First-principles data

[HSE06 on r2SCAN geometries] amorphous InGaZnO4 (cooled at 270 K/ps), O atom (bonded to 1 In, 1 Ga and 2 Zn; 3.81 Å from the defect) at interstitial H (charge -1; as a hydroxyl; nearest metals Zn at 2.6 Å, Zn at 2.7 Å, Zn at 2.8 Å, In at 2.9 Å and In at 3.3 Å) (remark: such values missed their lab check; a learned potential made the glass; metals trap two of the electrons, and in HSE06 such forms are almost never as stable as charge +1; includes a lasting rearrangement of the glass): C_Q (e²qQ/h) of ¹⁷O = -2.89 MHz